{"compound": "gaseous Cu(NH2)", "system": "name: amidocopper", "method": "ωB97M-V//ωB97X-D3(BJ)", "N 2p AO contribution to the ionized MO (vertical ionization) [%]": 72, "Cu 3d AO contribution to the ionized MO (vertical ionization) [%]": 14, "Cu 4s AO contribution to the ionized MO (vertical ionization) [%]": 8, "rms radius of the hole orbital for vertical ionization [Å]": 1.4}
{"compound": "brookite TiO2 with 4 Ga for Ti and 2 O vacancies in 8 formula units", "system": "lowest arrangement found, stress-free, space group P21", "method": "r2SCAN+rVV10", "remark": "not checked against measurements; the brookite cell's phonons weren't tested", "length of the shortest cell axis [Å]": 5.131, "middle value of the three lattice constants [Å]": 5.490, "maximum cell edge length, max(a, b, c) [Å]": 9.645, "volume per formula unit [Å³]": 33.77, "maximum atomic offset with respect to the ideal structure [Å]": 0.94}
{"compound": "amorphous Si3N4 with 4.3 NH2 and 4.3 NH per 100 Å² of surface", "system": "reaction N-H* + HfCp(NMe2)3 → N-Hf(C5H5)(NMe2)2* + HNMe2 (HfCp(NMe2)3 = (cyclopentadienyl)tris(dimethylamido)hafnium) at a full inhibitor layer of butylamine (bound by BuNH2 → C4H11N*; 1.7 per nm²), less one molecule per cell,, 1.16 nm² cell, gas at 10 Pa", "method": "transition-state theory on ωB97M-V//r2SCAN+rVV10", "remark": "not checked against measurements; a spectator ligand has slipped on or left its metal; its edge-sharing tetrahedra may be unusually reactive; one patch of a glass that a learned potential made; the slab has a lower form; with estimated vibrations", "log10 of the net rate per site in s⁻¹ at 150 °C, ignoring competing reactions": -2.0, "log10 of the net rate per site in s⁻¹ at 250 °C, ignoring competing reactions": -2.5, "log10 of the net rate per site in s⁻¹ at 350 °C, ignoring competing reactions": -2.9}
{"compound": "gaseous ZnCl2(SMe2)", "system": "name: dichloro(dimethyl sulfide)zinc", "method": "binary-encounter-Bethe (BEB) theory on Hartree-Fock orbitals with an ωB97M-V threshold", "remark": "not checked against measurements", "Maxwellian electron-impact ionization rate coefficient at Te = 2 eV [m³/s]": 3.5e-16, "Maxwellian electron-impact ionization rate coefficient at Te = 3 eV [m³/s]": 3.2e-15, "Maxwellian electron-impact ionization rate coefficient at Te = 5 eV [m³/s]": 2.2e-14, "Maxwellian electron-impact ionization rate coefficient at Te = 10 eV [m³/s]": 1.2e-13}
{"compound": "bare Co(0001) slab", "system": "reaction HfCl4 → HfCl3* + Cl* at a full inhibitor layer of aniline (bound by aniline → C6H6N* + ½ H2; 2.0 per nm²), less one molecule per cell,, 1.47 nm² cell, gas at 10 Pa", "method": "transition-state theory on optB88-vdW//r2SCAN+rVV10", "remark": "not checked against measurements; an unconfirmed saddle; the product can fall back, so it assumes a further step that takes 1 s; with estimated vibrations", "log10 of the net rate per site in s⁻¹ at 150 °C, ignoring competing reactions": -0.6, "log10 of the net rate per site in s⁻¹ at 250 °C, ignoring competing reactions": -0.3, "log10 of the net rate per site in s⁻¹ at 350 °C, ignoring competing reactions": -0.1}
{"compound": "gas-phase reaction IrI3 + SiH4 → IrHI2 + SiH3I", "method": "ωB97M(2)//PBE0-D3(BJ)", "remark": "not checked against measurements; a ground state's spin is unsure", "reaction enthalpy at 298 K [kJ mol⁻¹]": -27.6}
{"compound": "β-Ga2O3", "space_group": "C2/m", "system": "Ni on Ga's site, charge 0, spin 1/2, on the Ga site with 6 O at a mean 2.00 Å, about C1 symmetry, nucleus: Ni with 6 O at 1.89 to 2.12 Å, part of the defect and with the most spin", "method": "HSE06", "remark": "transition-metal guests' couplings missed their lab check; much of the isotropic part may be the PAW potential's error; the orbital term is left out, and may be large", "smallest-magnitude principal value of the ⁶¹Ni hyperfine tensor [MHz]": -87.2, "principal component of A(⁶¹Ni) with the second-largest absolute value [MHz]": 103, "⁶¹Ni principal hyperfine coupling constant (largest in magnitude) [MHz]": 156, "core-electron contribution to the isotropic hyperfine constant A_iso of nickel-61 [MHz]": 90.1}
{"compound": "unmodified ruthenium (0001)", "system": "ordered monolayer of the alkyne C8H6 (R-C≡CH → RCC* + ½ H2, R = phenyl)", "method": "r2SCAN+rVV10 on rev-vdW-DF2 geometries", "remark": "not checked against measurements; a small difference, which magnifies errors", "reaction energy per additional molecule as coverage goes from 3.17 to 3.97 nm⁻² (negative if favourable) [eV]": -3.1, "reaction energy per additional molecule as coverage goes from 3.97 to 4.54 nm⁻² (negative if favourable) [eV]": -2.2}